MACE-MPA-0 (machine-learned potential) gives a neutral phosphorus monovacancy (VP) (site 2 of 3) in a sheet of AsP (36-atom cell, P-rich) an energy of formation of 1.0 eV.

PBEsol+D3(BJ) predicts that HgCd3RbAs3 [Pmm2] (remark: doubtful: it includes the strain energy of another functional's geometry) has a ΔHf of -0.1 eV/atom.